{"formula": "Rb2PdPtO4", "sg": "Amm2", "case": "(010) surface, 9.7 Å film", "xc": "HSE", "work function Φ [eV]": 3.8}
{"formula": "WRu2Si", "case": "(110) film, about 8 Å thick (on the ordered crystal's own axes), with Ni for the outermost Ru", "xc": "optPBE-vdW", "work function Φ [eV]": 4.6}
{"formula": "copper diselenide", "case": "(10-10) film, ~10 Å thick, outermost Se replaced by Te", "xc": "N12", "work function Φ [eV]": 4.4}
{"formula": "(0001)-oriented Ag₃ZnIn₃ surface", "sg": "P6₃/mmc", "case": "film thickness 6.7 Å", "xc": "r²SCAN", "work function Φ [eV]": 4.2}
{"formula": "(0001)-oriented Co₂PtNi₃ surface", "sg": "R-3m", "case": "film thickness 12.4 Å", "xc": "GGA-PBEsol", "work function Φ [eV]": 5.1}
{"formula": "(110)-oriented Pd₄AuSn surface", "sg": "C2/m", "case": "film thickness 7.1 Å", "xc": "r²SCAN", "work function Φ [eV]": 4.7}
{"formula": "Ni₂AgIn₂", "case": "(11-20) film, ~9 Å thick, outermost Ag replaced by Co", "xc": "GGA-PBEsol", "work function Φ [eV]": 4.5}
{"formula": "(100)-oriented CaCo₂Si₂ surface", "sg": "I4/mmm", "case": "film thickness 7.7 Å", "xc": "HSEsol", "work function Φ [eV]": 4.1}